DFT results

gas-phase dissociative ionization e⁻ + InMeF(dmp) → InMeF⁺ + dmp + 2 e⁻, dmp: 3-dimethylaminopropyl; ωB97M-V//ωB97X-D3(BJ) (remark: not checked against measurements); thermochemical threshold energy at 0 K: 10.54 eV
the gas-phase ion-pair formation e⁻ + VO(OMe)2 → VO(OMe)⁻ + OCH3⁺ (rearranged) + e⁻; PBE0-D3(BJ)//ωB97X-D3(BJ) (remark: not checked against measurements); thermochemical threshold energy at 0 K: 10.11 eV
dissociative (e,2e) reaction of gas-phase RuCl leading to Cl⁺ and atomic Ru; PBE0-D3(BJ)//ωB97X-D3(BJ) (remark: not checked against measurements; includes a large, rough spin-orbit shift; an atom's spin-orbit lowering may be too small); thermochemical threshold energy at 0 K: 16.67 eV
gas-phase dissociative ionization e⁻ + GeMe2(OMe)2 → GeMe(OMe)2⁺ + CH3 + 2 e⁻; PBE0-D3(BJ)//ωB97X-D3(BJ) (remark: not checked against measurements); thermochemical threshold energy at 0 K: 9.95 eV